First-principles data

## BiSb$_{3}$Se$_{3}$Te$_{3}$ (space group Cm), As$_{\mathrm{Se}}$ center (site 2 of 3), 1 in 9
PBE+D3 results
remark: doubtful: it includes the strain energy of another functional's geometry
substitutional energy: 0.95 eV

## Sr2ZrTiO6 (space group I4/m), N substituting for O (6-fold site), 1 in 18
vdW-DF-C09 results
total spin moment m$_{s}$ of the cell: 1 μB
highest spin moment of any atom: 0.590 μB

## WMoSe$_{4}$ (space group Pmmn)
PBE+D3(BJ) results
V/N: 19.8 Å³ per atom

## TaNbRu$_{6}$ (space group P4/mmm), Ag$_{\mathrm{Ru}}$ center (next to 8 Ru and 4 Ta), 1 in 24
PET-OMat-S (machine-learned potential) results
substitutional energy: 0.87 eV

## Zr2CSn MAX phase (space group P63/mmc)
DFT (PBEsol) results
density of electronic states g(E) within roughly 0.4 eV on either side of the Fermi level: 0.358 states/eV per atom

## HfC, (001) film, about 12 Å thick, with W for the outermost Hf
WC results
density of electronic states g(E) within roughly 0.2 eV on either side of the Fermi level: 0.531 states/eV per atom

## AlIn$_{2}$Ga$_{5}$As$_{8}$ (space group I$\bar{4}$m2)
DFT (PBEsol) results
energy of mixing ΔE$_{mix}$ (reference states: InGa$_{3}$As$_{4}$ and Al$_{3}$InAs$_{4}$, both in space group P$\bar{4}$3m): 1.093 meV atom⁻¹

## In$_{3}$Ga$_{2}$AlP$_{6}$(100) surface (space group C2), 12.0 Å film
DFT (PBEsol) results
CBM depth below vacuum: 4.19 eV

## MgZn$_{3}$Si$_{4}$O$_{12}$ (space group C2)
DFT (PBEsol) results
modulus of rigidity (Hill average): 55.10 GPa
isotropic Young's modulus in the Voigt–Reuss–Hill (VRH) scheme: 137.7 GPa
Γ-point frequency of the computational cell's topmost phonon branch: 1043 cm⁻¹
Poisson's ratio (Hill): 0.250
longitudinal acoustic velocity (polycrystalline average): 6.470 km s⁻¹
v$_{t}$ (polycrystal): 3.736 km s⁻¹

## WMoS4, sheet
PET-OMat-S (machine-learned potential) results
enthalpy of formation: -0.68 eV per atom

## chalcopyrite silver gallium sulfide(110) surface, 8.2 Å film
PET-MAD-S 1.6+D3(BJ) (machine-learned potential) results
specific surface energy: 0.61 J/m²

## MnTiAsSb (space group P3m1)
MACE-MPA-0 (machine-learned potential) results
lowest optical phonon frequency at Γ (imaginary shown as negative): 132.1 cm⁻¹

## Al$_{3}$GaP$_{3}$As (space group Amm2)
DFT (PBEsol) results
V/N: 21.0 Å³ per atom

## NbP (space group P-6m2), (11-20) surface, 10.0 Å film
DFT (PBE) results
specific surface energy: 2.33 J/m²

## gallium niobate (GaNbO$_{4}$) (space group Cmmm), (010) facet, 13.4 Å film
DFT (PBE) results
IP: 7.18 eV

## BeTa2 (space group I4/mcm), (101) surface, 5.6 Å film
DFT (PBEsol) results
calculated band-gap energy: 0.00 eV

## Sc$_{2}$GaN$_{3}$(10$\bar{1}$0) surface (space group P$\bar{3}$m1), 5.5 Å film
DFT (PBEsol) results
calculated minimum direct band gap: 2.152 eV

## Ga$_{3}$AlO$_{6}$ (space group Cm), V$_{\mathrm{O}}$ (q = 0) center (site 5 of 6), 30-atom cell, from the pure elements
MACE-MPA-0+D3(BJ) (machine-learned potential) results
ΔE$_{f}$: 4.87 eV

## CoNiGeSi (space group Pmm2), (110) surface, 8.9 Å film
DFT (r2SCAN) results
specific surface energy: 1.09 J/m²

## Ga$_{2}$Al$_{5}$PAs$_{6}$ (space group Cm)
DFT (PBEsol) results
calculated band-gap energy: 1.29 eV

## Si$_{2}$GeSn (space group P3m1), V$_{\mathrm{Si}}$ (q = 0) center (next to 1 Ge and 3 Sn), 36-atom cell
hybrid DFT (HSE06) results
calculated HOMO-LUMO energy gap ΔE$_{HL}$: 0.000 eV
highest spin moment of any atom: 0.002 μB

## ScBS$_{3}$ (space group I$\bar{4}$m2), Si$_{\mathrm{B}}$ center, 1 in 5
DFT (LDA) results
remark: doubtful
density of electronic states g(E) within roughly 0.4 eV on either side of the Fermi level: 0.083 states/eV per atom

## VFe(110) surface (space group Pm$\bar{3}$m), 8.0 Å film
DFT (PBEsol) results
specific surface energy: 2.67 J/m²

## NaLiAsPN$_{4}$ (space group I$\bar{4}$), S$_{\mathrm{N}}$ center, 1 in 16
DFT (r2SCAN) results
remark: doubtful: it includes the strain energy of another functional's geometry
substitutional energy: 1.98 eV